Simulation summary

Crystal	Symmetry	Method	Reflectance at 450 nm [%]	Reflectance at 550 nm [%]	Reflectance at 633 nm [%]	Reflectance at 650 nm [%]
TiAuGa2	P4/mmm	r2SCAN	48	49	50	51